DFT results

[r2SCAN meta-GGA] NaCdF3 (R3c): volume = 14.2 Å³ per atom
[r2SCAN+rVV10] Ba4AuSe3 (Pmmm): volume = 36.2 Å³ per atom
[r2SCAN+rVV10] K2Au2NpTe4 (C2/m): volume = 31.0 Å³ per atom
[r2SCAN meta-GGA] Sc6Ir5Sn (Immm): volume = 17.4 Å³ per atom
[r2SCAN meta-GGA] Y5Zr (Cm): volume = 31.5 Å³ per atom
[r2SCAN meta-GGA] YRh4CuSn2 (R-3m): volume = 16.4 Å³ per atom
[r2SCAN meta-GGA] ScRh4ZnGa2 (P4/mmm): volume = 14.0 Å³ per atom
[r2SCAN meta-GGA] CaAu6Si2 (P4/mmm): volume = 18.4 Å³ per atom